{"formula": "amorphous indium-zinc oxide (1:5 In:Zn)", "case": "O atom (bonded to 4 Zn; 3.63 Å from the defect) at interstitial H (charge -1; as a hydroxyl; nearest metals Zn at 2.4 Å, Zn at 2.5 Å, Zn at 2.5 Å, Zn at 2.6 Å and Zn at 2.7 Å)", "xc": "LAK on r2SCAN geometries", "remark": "such values missed their lab check; a learned potential made the glass; metals trap two of the electrons, and in HSE06 such forms are almost never as stable as charge +1; includes a lasting rearrangement of the glass", "electric quadrupole coupling constant C_Q of the O-17 nucleus [MHz]": 1.45}
{"formula": "gaseous bis(acetylacetonato)palladium (Pd(acac)2)", "case": "Pd atom (bonded to 4 O), free molecule", "xc": "RPBE ΔSCF on r2SCAN+rVV10 geometries", "remark": "its lab check passed, but lacked some of these elements; less sure for a transition metal in a compound", "core-level Pd 3d5/2 binding-energy shift (relative to Pd bonded to 8 C in gaseous PdCp(allyl)) [eV]": -0.09}
{"formula": "Sn(NMe2)4 adsorbed on Mo(110), with half a layer of O in threefold hollows (2×1)", "case": "coverage 0.89 per nm², intact", "xc": "r2SCAN+rVV10", "remark": "not checked against measurements", "adsorbate binding energy Eb (more negative = stronger binding) [eV]": -2.90}
{"formula": "gaseous InBr3(NHMe2)", "case": "name: tribromo(dimethylamine)indium", "xc": "ωB97M-V without VV10//ωB97X-D3(BJ)", "remark": "not checked against measurements", "mean static electronic polarisability [Å^3]": 20.2}
{"formula": "O-covered Ir(111) (0.25 ML, fcc sites, 2×2)", "case": "S atom (bonded to 3 Ir of the surface) of reacted COS (split into CO (on Ir) and S (on Ir)), θ = 0.98 nm⁻²", "xc": "r2SCAN+rVV10", "remark": "other products may be lower", "minimum S–Ir bond distance to the substrate [Å]": 2.28, "longest adsorbate–surface S–Ir bond [Å]": 2.30, "height relative to the topmost heavy atom of the surface before adsorption [Å]": 0.6}
{"formula": "gas-phase dissociative electron attachment e⁻ + YH(OMe)2 → YH(OMe)⁻ + OCH3", "xc": "B2GP-PLYP-D3(BJ)//ωB97X-D3(BJ)", "remark": "not checked against measurements", "0 K thermochemical threshold energy [eV]": 4.20}
{"formula": "amorphous In-Ga-Zn-O (In:Ga:Zn = 1:3:2)", "case": "O atom (neighbours Ga at 1.90 Å (which has 3 O), Ga at 1.93 Å (4 O), Zn at 2.11 Å (4 O), Ga at 2.21 Å (5 O); 2.8 Å from the defect) at an O vacancy (charge +1; the missing O was bonded to 1 Ga and 3 Zn; nearest metals Zn at 1.4 Å, Ga at 1.6 Å, Ga at 3.2 Å, Zn at 3.2 Å and Ga at 3.6 Å)", "xc": "DFT-r2SCAN", "remark": "not checked against measurements; a learned potential made the glass; this form is never the stable one in HSE06", "isotropic ¹⁷O hyperfine constant a_iso [MHz]": -36.1, "smallest-magnitude ¹⁷O A-tensor principal component [MHz]": -26.2, "¹⁷O hyperfine coupling Ayy (intermediate-magnitude principal value) [MHz]": -26.4, "¹⁷O HFC tensor principal value of greatest magnitude [MHz]": -55.6}
{"formula": "4H-SiC (P63mc) with Ga on 6.25% of the C sites (3.0×10²¹ cm⁻³)", "case": "periodic array of neutral dopants, site beside 4 Si (hexagonal), at the undoped r2SCAN lattice, site symmetry 3m, no spin-orbit coupling", "xc": "LAK on r2SCAN geometries", "remark": "not checked against measurements; another form is close in energy, and other methods may prefer it; the valence band edge is ill-defined", "energy shift on doping of the lowest component of the split valence band maximum in the majority-spin channel [eV]": -0.273, "spectral weight, lowest split VBM level (majority spin) [%]": 69, "ΔE on doping, 2nd-lowest split VBM level (majority spin) [eV]": 2.368, "share of the valence-band-edge spectral weight in its second-lowest split component (majority spin) [%]": 21}
{"formula": "short-circuited Mo(110)/wurtzite Al0.67Sc0.33N(0001)/Mo(110) capacitor", "case": "8 cation planes thick, ordered alloy with zigzag chains of the rarer cation, bcc Mo strained to fit the film, abrupt single-domain model, with 2/3 N added for each outermost cation at its top interface, polarized toward the top interface, planes counted from the interface that the polarization points away from", "xc": "r2SCAN+rVV10", "remark": "not checked against measurements", "layer-resolved density of states at EF for cation layer 1 [per eV per cation]": 0.042, "layer-resolved density of states at EF for cation layer 2 [per eV per cation]": 0.0041, "layer-resolved density of states at EF for cation layer 3 [per eV per cation]": 0.00053, "layer-resolved density of states at EF for cation layer 4 [per eV per cation]": 6.8e-05, "layer-resolved density of states at EF for cation layer 5 [per eV per cation]": 4.9e-05, "layer-resolved density of states at EF for cation layer 6 [per eV per cation]": 0.00043}
{"formula": "amorphous InGaZnO4 (cooled at 270 K/ps)", "case": "Ga atom (bonded to 4 O at 1.82 to 1.90 Å), defect-free, quenched sample 3", "xc": "LAK on r2SCAN geometries", "remark": "such values missed their lab check; a learned potential made the glass; the sign means little, as η is near 1", "⁷¹Ga quadrupole coupling C_Q (eQV_zz/h) [MHz]": 11.9}
{"formula": "CH2OH(ads) → CHOH(ads) + H(ads) on the Rh(111) surface", "xc": "harmonic transition-state theory on RPBE//rev-vdW-DF2", "log10 of the rate constant of the forward reaction in s⁻¹ at 200 °C": 8.9, "log10 of the rate constant of the forward reaction in s⁻¹ at 300 °C": 9.6, "log10 of the rate constant of the forward reaction in s⁻¹ at 400 °C": 10.1, "log10 kb (s⁻¹ per site, unit coverages) at 300 °C": 6.2}
{"formula": "Si(100)-(2×1), with one F on each dimer atom", "case": "etch step (*Si)SiF3 → *SiF + SiF2(g) (SiF2 leaving; once the site has reacted with 2 F2), 1.18 nm² cell", "xc": "rev-vdW-DF2//r2SCAN+rVV10", "remark": "not checked against measurements", "ΔEr for forming the adsorbed products, before they desorb [eV]": 1.78}
{"formula": "Ru(CH3C(CH2)C(CH2)CH2)(ads) on Ru(10-15)", "xc": "RPBE//rev-vdW-DF2", "remark": "the same calculation in rev-vdW-DF2 missed its lab check", "formation energy relative to Ru(s), CH4(g) and H2(g) [eV]": 5.53}
{"formula": "4H-SiC", "sg": "P63mc, #186", "case": "Ni atom occupying a Si lattice site, hexagonal Si site, spin moment 3 μB in charge state -1 and 2 μB in charge state -2", "xc": "HSE06 + one-dimensional multiphonon theory", "remark": "from an extrapolated curve; such values missed their lab check badly, and real capture can be far faster", "electron-capture cross section of the -1 charge state at 300 K, direct multiphonon process [cm²]": 4.8e-19, "electron-capture cross section of the -1 charge state at 150 K, direct multiphonon process [cm²]": 1.1e-19, "electron-capture cross section of the -1 charge state at 450 K, direct multiphonon process [cm²]": 1.2e-18, "nonradiative electron capture coefficient at 300 K, direct multiphonon emission, for a center initially in charge state -1 [cm³/s]": 9.5e-12, "local Arrhenius activation energy of the electron-capture cross-section σn at about 300 K, trap charge -1 before capture [eV]": 0.06}
{"formula": "amorphous In-Ga-Zn-O (In:Ga:Zn = 3:1:2)", "case": "In atom (neighbours O at 2.14, 2.16, 2.18, 2.30, 2.39 and 2.54 Å; nearest metal In at 3.04 Å; 4.88 Å from the defect) at an O vacancy (charge +1; the missing O was bonded to 3 In and 1 Ga; nearest metals In at 2.0 Å, In at 2.2 Å, In at 2.3 Å, Ga at 2.9 Å and Zn at 3.2 Å)", "xc": "DFT-r2SCAN", "remark": "a learned potential made the glass; this form is never the stable one in HSE06", "integrated s spin density within the atom's PAW sphere [electrons]": 0.002, "atomic p spin population (PAW sphere) [electrons]": 0.000, "d contribution to the atomic spin moment inside the PAW sphere [electrons]": 0.000}
{"formula": "2H-WSe2 (P63/mmc) with As on 6.25% of the Se sites (2.0×10²¹ cm⁻³)", "case": "bulk layered crystal, periodic array of neutral dopants, at the undoped r2SCAN+rVV10 lattice, no spin-orbit coupling", "xc": "r2SCAN on r2SCAN+rVV10 geometries", "remark": "not checked against measurements", "E_VBM − EF (pristine host, rigid bands, equal hole concentration) [eV]": 0.456, "Fermi-level density of states N(EF) for the same number of holes in rigid host bands [per eV per cm³]": 1.2e+22}
{"formula": "the gas-phase dissociative electron attachment e⁻ + SnH3(vinyl) → SnH2(vinyl)⁻ + H", "xc": "r2SCAN-D4//ωB97X-D3(BJ)", "remark": "not checked against measurements", "0 K thermochemical threshold energy [eV]": 1.24}
{"formula": "cubic GaSb", "case": "Ge atom occupying a Ga lattice site, in the q = +1 charge state", "xc": "DFT-r2SCAN", "isotropic on-site force constant of Ge [eV/Å²]": 9.1}
{"formula": "splitting of surface-bound MoF4 into surface-bound MoF3 and one fluorine adatom on the (001) face of beta-Mo2N terminated by molybdenum and nitrogen", "xc": "r2SCAN+rVV10//rev-vdW-DF2", "remark": "this method puts whole depositions too far uphill; may include the slab's own magnetism", "reaction energy with each species adsorbed separately [eV]": 0.55}
{"formula": "Ti(NH2)F3 adsorbed on N/Ti-terminated TiN(100)", "xc": "r2SCAN+rVV10//rev-vdW-DF2", "remark": "the same calculation in rev-vdW-DF2 missed its lab check", "formation energy relative to Ti(s), HF(g), NH3(g) and H2(g) [eV]": -8.80}
{"formula": "dissociation of adsorbed SiI3OC(CH3)(CHC(CH3)(O)) into adsorbed acetylacetonate (acac) and adsorbed SiI3 on the Ni/Si-terminated (111) surface of NiSi", "case": "acac: acetylacetonate", "xc": "optB88-vdW//rev-vdW-DF2", "remark": "the same calculation in rev-vdW-DF2 missed its lab check; a lower, chelated state may have been missed; only an estimate, as no saddle converged", "reaction barrier measured from the adsorbed reactant [eV]": 0.54}
{"formula": "gas-phase dissociation BBr3(PMe3) → BBr2(PMe3) + Br", "xc": "PBE0-D3(BJ)//ωB97X-D3(BJ)", "remark": "not checked against measurements", "energy required to break the bond at T = 0 K [eV]": 3.85}
{"formula": "a regular O atom near the interface of amorphous Al2O3 on β-Ga2O3(-201)", "case": "5.4 Å into the amorphous Al2O3 from interface 2, total charge +1, reaction: O-H → H on another O, sought towards the channel's middle", "xc": "DFT-HSE06", "remark": "one path at one site in one model; the reactants have a lower arrangement; the products have a lower arrangement; not checked against measurements", "reaction energy [eV]": 0.40}
{"formula": "Ga2O3 in the amorphous phase", "case": "O atom (bonded to 3 Ga; 2.58 Å from the defect) at an O vacancy holding one H (charge -1; as H on metal; the missing O was bonded to 4 Ga; nearest metals Ga at 1.9 Å, Ga at 2.1 Å, Ga at 2.2 Å, Ga at 2.3 Å and Ga at 3.2 Å)", "xc": "DFT-r2SCAN", "remark": "not checked against measurements; a learned potential made the glass; metals trap two of the electrons, and in HSE06 such forms are almost never as stable as charge +1; without the cell's charged background, about 0.2 eV higher per unit of positive charge; with the core hole its sign may differ", "O 1s binding energy shift without final-state effects, relative to the O average in the defect-free film [eV]": 0.09, "ΔEB(O 1s, initial state) with respect to the same site in the defect-free cell [eV]": -0.33}